{"compound": "hydroxylated monoclinic ZrO2 (-111) surface with a bridging OH density of 4.5 nm⁻²", "system": "reaction C6H6N* + H* → aniline at a full inhibitor layer of aniline (bound by aniline + OH* → C6H6N* + H2O; 2.3 per nm²), cell footprint 1.33 nm²", "method": "transition-state theory on ωB97M-V//r²SCAN+rVV10", "remark": "r2SCAN+rVV10 missed its lab check on layers' densities and losses", "log10 of the site-normalised net rate (s⁻¹) at 150 °C, parallel reactions not considered": -3.0, "log10 of the site-normalised net rate (s⁻¹) at 250 °C, parallel reactions not considered": 1.0, "log10 of the site-normalised net rate (s⁻¹) at 350 °C, parallel reactions not considered": 3.6, "log10 of the site-normalised net rate (s⁻¹) at 450 °C, parallel reactions not considered": 5.6}
{"compound": "the gas-phase reaction Hf(tBu)(NMe2)3 → Hf(NMe2)3 + tBu", "method": "a collision-limit estimate on CCSD(T)//PBE0-D3(BJ)", "remark": "not checked against measurements", "log10(k∞,max/s⁻¹) at 200 °C": -11.1, "log10(k∞,max/s⁻¹) at 300 °C": -5.6, "log10(k∞,max/s⁻¹) at 400 °C": -1.7}
{"compound": "dissociative electron ionization of gaseous (MgF2)2 to MgF2⁺, neutral MgF2 and 2 electrons", "method": "PBE0-D3(BJ)//ωB97X-D3(BJ)", "remark": "not checked against measurements", "thermochemical reaction threshold ΔE(0 K) [eV]": 14.97}
{"compound": "beta-silicon nitride", "space_group": "P6_3/m", "system": "silicon-site hafnium (Hf_Si)", "method": "DD-RSH-CAM", "zero-phonon transition energy for hole capture by the q = -1 defect [eV]": 5.42, "E_rel (h⁺ capture at q = -1) [eV]": 1.07, "avg. phonon energy (h⁺ capture at q = -1) [meV]": 91, "lower bound on the Huang–Rhys factor S for hole capture in charge state -1": 11.7, "classical barrier ΔEb for non-radiative hole capture in the -1 charge state [eV]": 4.44, "emission peak energy for radiative hole capture in charge state -1 [eV]": 4.35}
{"compound": "adsorbed chlorine atom on TiSi(210) with Si termination (unit cell with b < c < a)", "method": "detailed balance with unit sticking on RPBE//rev-vdW-DF2", "remark": "the same calculation in rev-vdW-DF2 missed its lab check on binding energies", "common logarithm of the desorption rate coefficient k_des in s⁻¹ at 200 °C": -20.9, "common logarithm of the desorption rate coefficient k_des in s⁻¹ at 300 °C": -14.8, "common logarithm of the desorption rate coefficient k_des in s⁻¹ at 400 °C": -10.5}
{"compound": "interstitial O in amorphous In-Ga-Zn-O with an In:Ga:Zn atomic ratio of 1:4:1", "system": "at a site where it rests at charge 0 as a peroxide ion, with O bonded to Zn at 1.96 Å, Ga at 2.08 Å, and O bonded to Ga at 1.88 Å, Zn at 2.08 Å", "method": "DD-PBE0", "remark": "a learned potential made the glass; not checked against measurements, and a related check on crystals missed; one site in one model", "(0/2-) defect level below the bottom of the conduction band [eV]": 1.29, "(0/2-) defect level above the top of the valence band [eV]": 2.87}
{"compound": "low-density amorphous InGaZnO4 (5.53 g/cm³)", "system": "Zn atom (bonded to 4 O at 1.86 to 2.23 Å), quenched structure 5, no defects", "method": "HSE06 on r²SCAN geometries", "remark": "such values missed their lab check; a learned potential made the glass", "⁶⁷Zn quadrupole coupling C_Q (eQV_zz/h) [MHz]": 30.9}
{"compound": "Ti impurity replacing Hf at the 180° DW on (010) in the polar o-phase (Pca2_1) of Hf0.5Zr0.5O2", "system": "Pbca-like wall with tetragonal mode reversed and polar layers in registry, layered cation order along c, q = 0, defect at (0, 0, 0) in the nonpolar parent cell, one defect per 53 Å² of wall", "method": "LDA on r²SCAN+rVV10 geometries", "remark": "not checked against measurements", "E_bind (defect–wall, positive when attractive) [eV]": 0.004, "absolute value of the defect energy difference between the two domains [eV]": 0.001}
{"compound": "aqueous half-reaction [MoOF4(H2O)]⁻ + H⁺ + e⁻ ⇌ [MoF4(OH)(H2O)]⁻", "method": "r²SCAN-D4/SMD//B3LYP-D4 with 12 explicit outer waters", "remark": "the method's mean absolute error on like measurements is 0.30 V", "standard electrode potential vs SHE [V]": -0.53}
{"compound": "substitutional Cu on Sc sites at the Al3Sc(111)/O-terminated α-quartz SiO2(0001) coincidence interface", "system": "on the most strongly compressed Sc site, 0.87 nm²/solute, 3:4 matched surface cells, rotated 30°, SiO2 strained by 1.7%/1.7%", "method": "r²SCAN", "remark": "not checked against measurements; an idealized interface, with no sites tried inside the SiO2; the partner has distorted; a lower structure may exist; the solute relaxes over 1 Å off that site", "segregation energy relative to a substitutional site in bulk Al3Sc (negative = favorable segregation) [eV]": -0.93}
{"compound": "amorphous MoO3 with 4.1 OH per nm² (a model of molybdenum's native oxide)", "system": "reaction O-H* + Ru(C6H6)(chd) → O-Ru(C6H6)(chd·H)* (Ru(C6H6)(chd) = (benzene)(1,3-cyclohexadiene)ruthenium), 1.46 nm² cell", "method": "HSE06-D3(BJ)//r²SCAN+rVV10", "remark": "r2SCAN+rVV10 missed its lab check on barriers; a lower path may exist; from a constrained structure, not a true saddle; its electronic state is in doubt; one patch of a glass that a learned potential made", "transition-state energy relative to the adsorbed state [eV]": 1.55, "ETS − E(separated reactants) [eV]": -0.09}
{"compound": "C-on-Si substitutional center near the interface of SiO2 with the polar basal planes of 4H-SiC", "system": "interface 1: SiO2 on the (0001) Si-polar face of 4H-SiC, site 5.8 Å into the 4H-SiC, 4 C neighbours", "method": "HSE06", "remark": "one site in one model; this method missed its lab check", "isotropic C-13 hyperfine coupling of the atom with the largest spin density, charge state +1 [MHz]": 84.1}
{"compound": "gaseous Hf(MeCp)⁺", "system": "singlet, cation of: (methylcyclopentadienyl)hafnium", "method": "ωB97X-D3(BJ)", "remark": "a ground state's spin is unsure", "shortest centre–ligand Hf–C bond distance [Å]": 2.394, "largest Hf–C separation between centre and ligand [Å]": 2.451}
{"compound": "gaseous AlF2(NMe2)", "method": "RPBE//r²SCAN+rVV10", "remark": "only r2SCAN+rVV10 has a lab check's verdict", "energy of dimerization per dimer, negative for a bound dimer [eV]": -2.22}
{"compound": "Zr(0001)/w-GaN(0001)/Zr(0001) junction in short circuit", "system": "8 cation planes thick, hcp Zr strained to fit the film, single domain, planes counted from the interface that the polarization points away from", "method": "r²SCAN+rVV10", "remark": "not checked against measurements; an electrode reconstructed; an interface reacted", "local cation–anion polar displacement normal to the interface at cation plane 1 [Å]": 3.47, "local cation–anion polar displacement normal to the interface at cation plane 2 [Å]": 0.65, "local cation–anion polar displacement normal to the interface at cation plane 3 [Å]": 0.66, "local cation–anion polar displacement normal to the interface at cation plane 4 [Å]": 0.65, "local cation–anion polar displacement normal to the interface at cation plane 5 [Å]": 0.66, "local cation–anion polar displacement normal to the interface at cation plane 6 [Å]": 0.65}
{"compound": "gas-phase dissociative ionization e⁻ + Te(SMe)2 → Te(SMe) + SMe⁺ + 2 e⁻", "method": "r²SCAN-D4//ωB97X-D3(BJ)", "remark": "not checked against measurements", "thermochemical reaction threshold ΔE(0 K) [eV]": 11.11}
{"compound": "ZrCuSiP", "space_group": "P4/nmm", "system": "r2SCAN lattice parameters and atomic positions", "method": "PBEsol", "Sharvin conductance per unit area through the (001) plane [×10¹⁵ S/m²]": 0.161, "Sharvin conductance per unit area through the (100) plane [×10¹⁵ S/m²]": 0.281, "Sharvin conductance per unit area through the (110) plane [×10¹⁵ S/m²]": 0.245, "Sharvin conductance per unit area through the (101) plane [×10¹⁵ S/m²]": 0.271, "Sharvin conductance per unit area through the (111) plane [×10¹⁵ S/m²]": 0.243}
{"compound": "PhEt adsorbed on Ru(10-15)", "system": "PhEt: ethylbenzene", "method": "r²SCAN+rVV10//rev-vdW-DF2", "remark": "the same calculation in rev-vdW-DF2 missed its lab check on binding energies", "free energy of adsorption with harmonic vibrational contributions at 200 °C and 10 Pa [eV]": -1.81, "free energy of adsorption with harmonic vibrational contributions at 300 °C and 10 Pa [eV]": -1.52, "free energy of adsorption with harmonic vibrational contributions at 400 °C and 10 Pa [eV]": -1.24}
{"compound": "an extra Zn atom in organosilicate glass (SiCOH) with one methyl group to each Si", "system": "charge 0, mean over cells' lowest sites", "method": "r²SCAN+rVV10 on r²SCAN geometries", "remark": "not checked against measurements; the glass is a bond-switching model", "dissolution energy relative to bulk Zn [eV]": 1.39, "solution energy relative to a free Zn atom [eV]": -0.29}
{"compound": "interstitial C at the coincidence interface of Si-terminated CoSi2(111) with N-terminated WC-type TaN(0001)", "system": "most stable site, one solute atom per 0.86 nm², matched at 7:12 surface cells, rotated by 10.9°, TaN strained by -2.2% and -2.2%", "method": "r²SCAN", "remark": "an idealized interface, with no sites tried inside the TaN; a lower structure may exist; the clean interface may be only metastable", "minimum C-N distance from the solute [Å]": 1.40, "minimum C-Si distance from the solute [Å]": 1.85, "C solute charge from Bader analysis [e]": -1.14, "Voronoi volume VV of solute C [Å³]": 8.0}
{"compound": "gas-phase dissociative electron attachment e⁻ + Ti(NCO)(OMe)3 → Ti(NCO)(OMe)2⁻ + OCH3", "method": "r²SCAN-D4//ωB97X-D3(BJ)", "remark": "not checked against measurements; a ground state's spin is unsure", "thermochemical reaction threshold ΔE(0 K) [eV]": 3.57}
{"compound": "amorphous ternary oxide containing gallium and zinc in a mole ratio of 1 to 2", "system": "O atom (neighbours Ga at 1.81 Å (which has 3 O), Ga at 1.86 Å (4 O), Zn at 2.18 Å (5 O); 3.13 Å from the defect) at an O vacancy holding one H (charge 0; as H on metal; the missing O was bonded to 2 Ga and 1 Zn; nearest metals Zn at 1.6 Å, Ga at 1.8 Å, Zn at 3.0 Å, Ga at 3.0 Å and Zn at 3.4 Å)", "method": "HSE06 on r²SCAN geometries", "remark": "a learned potential made the glass; this form is never the stable one in HSE06", "s contribution to the local spin moment in the PAW sphere [electrons]": 0.003, "p-projected spin density integrated over the atomic PAW sphere [electrons]": 0.066}
{"compound": "silicon carbide (SiC)", "space_group": "P6_3mc", "system": "(6,2) DSSF on (0001), n-type 4H, Zhdanov symbol counted toward the Si-face, n = 2×10²⁰ cm⁻³ free carriers", "method": "PBEsol on r²SCAN geometries", "remark": "not checked against measurements", "fault energy per unit area [mJ/m²]": -49.3}
{"compound": "gas-phase dissociative electron attachment e⁻ + SnMe(CF3) → Sn(CF3)⁻ + CH3", "method": "CCSD(T)//ωB97X-D3(BJ)", "remark": "not checked against measurements", "thermochemical reaction threshold ΔE(0 K) [eV]": 0.70}